When PtRh2 (space group I4/mmm) is calculated with MS1, the average DOS within approximately ±0.4 eV of the Fermi level is 1.373 states/eV per atom.

We ran BEEF-vdW on As2FeNiZr4 (space group Pm) and found that its average DOS within approximately ±0.4 eV of the Fermi level is 0.817 states/eV per atom.

When FeMnTa2 (space group Fm-3m) is calculated with DFT-PBEsol, the average DOS within approximately ±0.2 eV of the Fermi level is 0.744 states/eV per atom, the ⟨v_F⟩ is 3.399 10⁵ m/s, the spin polarisation near the Fermi level is 61.26 %, the shear modulus (VRH average) is 92.75 GPa, the VRH-averaged elastic modulus E is 247.6 GPa and the stiffness matrix element C11 is 391.3 GPa.

We ran DFT-HSE06 on ordered Mg0.25Zn0.75Se0.25S0.25Te0.5 (space group C2) and found that its average distance from Se to its 4 nearest neighbors is 2.529 Å and its average distance from S to its 4 nearest neighbors is 2.423 Å.

When the (110) surface of ordered NbW0.5Mo0.5 (space group P4/mmm) (thickness t = 6.8 Å) is calculated with BEEF-vdW, the average DOS within approximately ±0.2 eV of the Fermi level is 1.138 states/eV per atom.

We ran rSCAN on In2N3O6Tl (space group C2) (remark: doubtful) and found that its directionally averaged hole effective mass (harmonic mean) is 1.172 m_0.

We ran DFT-PBEsol on substitutional oxygen on the nitrogen site (O_{N}) (site 2 of 2) in CCr4N3Nb4 (space group Amm2) (1/6 substitution) and found that its substitution energy is -1.33 eV.

When the (010) surface of ordered SnSi1.5Ge0.5C2 (space group Imm2) (thickness t = 5.1 Å) is calculated with r2SCAN+SOC (remark: doubtful: it includes the strain energy of another functional's geometry), the E_surf is 1.50 J/m2.

We ran vdW-DF-C09 on the (100) surface of BiBrMgS2 (space group C2/m) (thickness t = 6.3 Å) and found that its E_vac − E_CBM is 4.04 eV.

We ran DFT-HSE06 on the (001) surface of IrRu5Ti6 (space group Immm) (thickness t = 6.5 Å) (remark: doubtful: it includes the strain energy of another functional's geometry) and found that its E_surf is 2.97 J/m2.

We ran r2SCAN+D3(BJ) on the (001) surface of Ca2F8Rh (space group C2/m) (thickness t = 8.5 Å) and found that its calculated VBM–CBM gap is 0.37 eV.

When Ag substituting for Ti in beta-Ti3Au (space group Pm-3n) (1 in 24) is calculated with r2SCAN+SOC, the substitution energy is 1.24 eV.